crystal  symmetry  method  result
CrF3K3O3  R3  r2SCAN shifted to the HSE06 gap  refractive index at 589 nm (across c) 1.89; refractive index at 589 nm (along c) 1.62
RbAgNiF6  P312  r2SCAN+U shifted to the HSE06 gap  refractive index at 589 nm (across c) 1.93; refractive index at 589 nm (along c) 1.63
Ba4Nd2Cu2O9  P-4n2  r2SCAN shifted to the HSE06 gap  refractive index at 589 nm (across c) 2.00; refractive index at 589 nm (along c) 2.35
rhodium trifluoride  R-3c  r2SCAN shifted to the HSE06 gap  refractive index at 589 nm (across c) 2.17; refractive index at 589 nm (along c) 2.25
HfLi2SSe2  Immm  r2SCAN shifted to the HSE06 gap  refractive index at 589 nm (along a) 3.99; refractive index at 589 nm (along b) 2.98; refractive index at 589 nm (along c) 2.85
Cl6CsPb2Tl  Amm2  r2SCAN+rVV10 shifted to the HSE06 gap  refractive index at 589 nm (along a) 2.07; refractive index at 589 nm (along b) 2.02; refractive index at 589 nm (along c) 2.05
NiO6RhTa  P42nm  r2SCAN+U shifted to the HSE06 gap  refractive index at 589 nm (across c) 2.55; refractive index at 589 nm (along c) 3.14
Ce3Li4Se8Y  R-3m  r2SCAN shifted to the HSE06 gap  refractive index at 589 nm (across c) 2.44; refractive index at 589 nm (along c) 2.32
BiCaO3  P21/c  r2SCAN shifted to the HSE06 gap  refractive index at 589 nm (perpendicular to the ab plane) 2.89; refractive index at 589 nm (along a) 3.06; refractive index at 589 nm (along b) 3.15
Ba2CsI5  Immm  r2SCAN+rVV10 shifted to the HSE06 gap  refractive index at 589 nm (along a) 1.91; refractive index at 589 nm (along b) 1.94; refractive index at 589 nm (along c) 1.96
Cl6Cs2Cu2Hg  C2/m  r2SCAN+rVV10 shifted to the HSE06 gap  refractive index at 589 nm (along b) 2.14; refractive index at 589 nm (at 11° from a) 2.18; refractive index at 589 nm (at 42° from c) 2.24
BaCoN  Pnma  r2SCAN shifted to the HSE06 gap  refractive index at 589 nm (along a) 3.36; refractive index at 589 nm (along b) 3.61; refractive index at 589 nm (along c) 3.41
CdMgSSe  P3m1  r2SCAN+rVV10 shifted to the HSE06 gap  refractive index at 589 nm (across c) 2.35; refractive index at 589 nm (along c) 2.34
lithium indium molybdate  C2/c  r2SCAN shifted to the HSE06 gap  refractive index at 589 nm (along b) 2.26; refractive index at 589 nm (at 16° from a) 2.31; refractive index at 589 nm (at 14° from c) 2.35
Ga3Cm(BO3)4  R32  r2SCAN shifted to the HSE06 gap  refractive index at 589 nm (across c) 1.81; refractive index at 589 nm (along c) 1.75
Cl5MnRa  Cc  r2SCAN+U+rVV10 shifted to the HSE06 gap  refractive index at 589 nm (at 7° from c) 1.86; refractive index at 589 nm (nearly perpendicular to the bc plane) 2.18; refractive index at 589 nm (along b) 2.21
O8RbSe2Tl3  P-3m1  r2SCAN shifted to the HSE06 gap  refractive index at 589 nm (across c) 1.90; refractive index at 589 nm (along c) 1.93
LiS2Sm  R-3m  r2SCAN shifted to the HSE06 gap  refractive index at 589 nm (across c) 2.51; refractive index at 589 nm (along c) 2.39
Mg2O8Pt3  C2/m  r2SCAN shifted to the HSE06 gap  refractive index at 589 nm (nearly perpendicular to the bc plane) 2.24; refractive index at 589 nm (along b) 2.45; refractive index at 589 nm (at 4° from c) 2.52
As2Cs4Ni  R-3m  r2SCAN+rVV10 shifted to the HSE06 gap  refractive index at 589 nm (across c) 2.11; refractive index at 589 nm (along c) 4.89
BiCdClSe2  C2/m  r2SCAN shifted to the HSE06 gap with spin–orbit coupling  refractive index at 589 nm (at 31° from c) 3.17; refractive index at 589 nm (at 28° from a) 4.01; refractive index at 589 nm (along b) 4.48
Cs3O3SV  P21/m  r2SCAN+rVV10 shifted to the HSE06 gap  refractive index at 589 nm (along b) 1.90; refractive index at 589 nm (at 50° from a) 1.90; refractive index at 589 nm (at 40° from c) 1.98
CaNa2O6Pd2  C2/m  r2SCAN shifted to the HSE06 gap  refractive index at 589 nm (perpendicular to the ab plane) 2.25; refractive index at 589 nm (along b) 2.62; refractive index at 589 nm (along a) 2.62
TlPbUCl6  P-31c  r2SCAN+U shifted to the HSE06 gap  refractive index at 589 nm (across c) 1.93; refractive index at 589 nm (along c) 1.87
CaCl6MgPb  P-31c  r2SCAN shifted to the HSE06 gap with spin–orbit coupling  refractive index at 589 nm (across c) 1.90; refractive index at 589 nm (along c) 1.88
Ag2F8KPt  P-1  r2SCAN shifted to the HSE06 gap  refractive index at 589 nm (nearly perpendicular to the ab plane) 1.06; refractive index at 589 nm (nearly perpendicular to the bc plane) 1.63; refractive index at 589 nm (at 4° from b) 2.15
CaCrNiO9P2  Pnma  r2SCAN+U shifted to the HSE06 gap  refractive index at 589 nm (along a) 1.86; refractive index at 589 nm (along b) 1.78; refractive index at 589 nm (along c) 1.96
Ag7TaS6  Cm  r2SCAN shifted to the HSE06 gap  refractive index at 589 nm (perpendicular to the bc plane) 3.01; refractive index at 589 nm (along b) 3.05; refractive index at 589 nm (along c) 3.18
BiSnMoO6  P42nm  r2SCAN+U shifted to the HSE06 gap  refractive index at 589 nm (across c) 3.01; refractive index at 589 nm (along c) 2.76
C10H18Cl3N2O5Tb  P-1  r2SCAN+rVV10 shifted to the HSE06 gap  refractive index at 589 nm (at 26° from a) 1.60; refractive index at 589 nm (at 25° from c) 1.81; refractive index at 589 nm (at 13° from b) 1.95
InKS2  C2/c  r2SCAN+rVV10 shifted to the HSE06 gap  refractive index at 589 nm (at 39° from c) 2.15; refractive index at 589 nm (along b) 2.17; refractive index at 589 nm (at 27° from a) 2.17
AsCsO8V2  P-3  r2SCAN shifted to the HSE06 gap  refractive index at 589 nm (across c) 1.91; refractive index at 589 nm (along c) 1.98